First-principles data

r²SCAN run on (011)-oriented Hf3GeSi5 surface (No. 63) finished: electron work function = 4.6 eV
PBEsol run on Pt2ZrAl (P63/mmc), (11-20) surface finished: electron work function = 4.5 eV
r²SCAN run on (001)-oriented BiPd2Rh2Mg3 surface (No. 129) finished: electron work function = 4.1 eV
r²SCAN run on (100)-oriented Sn2Ni3Li surface (No. 58), spin-unpolarized finished: electron work function = 4.0 eV
r²SCAN+rVV10 run on (112)-oriented InLaSe surface (No. 129) finished: electron work function = 3.1 eV
r²SCAN run on (110)-oriented Cr2PtO6 surface (No. 136) finished: electron work function = 6.4 eV
r²SCAN run on (221)-oriented SnMnFe2 surface (No. 123) finished: electron work function = 4.2 eV
r²SCAN run on (103)-oriented Pd3Fe surface (No. 123) finished: electron work function = 4.8 eV
r²SCAN run on (111)-oriented Pd2NiSi3 surface (No. 62), spin-unpolarized finished: electron work function = 4.6 eV
PBEsol run on C15 HfW2 (Fd-3m), (211) surface finished: electron work function = 4.1 eV
r²SCAN run on (105)-oriented Al2Cu2Sr surface (No. 139) finished: electron work function = 3.3 eV
r²SCAN run on (001)-oriented Ga4Fe surface (No. 123) finished: electron work function = 4.2 eV
r²SCAN run on (111)-oriented GaHf4Ge surface (No. 97) finished: electron work function = 3.9 eV
r²SCAN run on (112)-oriented Au2Y surface (No. 139) finished: electron work function = 3.2 eV
r²SCAN run on (0001)-oriented Hf2Sc6KN9 surface (No. 164) finished: electron work function = 1.8 eV
r²SCAN run on (110)-oriented Cu2SrSi surface (No. 63) finished: electron work function = 2.8 eV
r²SCAN+rVV10 run on K2PdAu2 (Cmce), (021) surface finished: electron work function = 2.2 eV
r²SCAN run on (01-11)-oriented Al2ThGe2 surface (No. 164) finished: electron work function = 3.8 eV
r²SCAN run on Cu7Au5 (C2/m), (001) surface finished: electron work function = 5.0 eV
r²SCAN run on CaNiAs2 (Cmcm), (101) surface, no spin finished: electron work function = 4.2 eV
r²SCAN run on LaNi2P2 (I4/mmm), (103) surface, no spin finished: electron work function = 3.4 eV
r²SCAN run on (10-17)-oriented TiCrN2 surface (No. 166) finished: electron work function = 3.5 eV
r²SCAN run on (011)-oriented tricobalt boride surface (No. 62) finished: electron work function = 4.8 eV
r²SCAN run on (20-1)-oriented FeTb2Si2 surface (No. 12) finished: electron work function = 2.6 eV